DFT results

formula, symmetry, method, remark, formation energy [eV/atom]
orthorhombic LaScPt2, Amm2, optB86b-vdW, doubtful: it includes the strain energy of another functional's geometry, -1.12
orthorhombic Ba4SeSH4, Cmmm, PET-OMat-S+D3(BJ) (machine-learned potential), -, -1.16
cubic HfCu3S4, P-43m, HSE, -, -0.67
rhombohedral Lu2CoNi3, R-3m, HSE, -, -0.35
cubic CoSbTe, P213, SCAN, doubtful: it includes the strain energy of another functional's geometry, -0.19
tetragonal Ca4AsSeSCl, I-4m2, MACE-MPA-0 (machine-learned potential), -, -1.90
TiPtSi, F-43m, AM05, -, -0.98
tetragonal CuTl2PS2, I-4m2, r²SCAN, -, -0.16
monoclinic LiSeO3F, C2/m, r2SCAN+D4, -, -1.39
wolframite indium niobate, -, SevenNet-0+D3(BJ) (machine-learned potential), -, -2.24
tetragonal AgHg2TlTe4, I-42m, DFT-LDA, -, -0.10
monoclinic TiRhCu, C2/c, rMS-RPBEl, -, -0.50
Ti3MoSi2, Cmmm, SCAN, doubtful: it includes the strain energy of another functional's geometry, -0.57
trigonal Mg2Y3In, P-3m1, MACE-MPA-0 (machine-learned potential), -, -0.28
cubic KNa2P, Fm-3m, r²SCAN, -, -0.42
tetragonal KNaCd2Bi2, P4mm, PET-MAD-S 1.6 (machine-learned potential), -, -0.37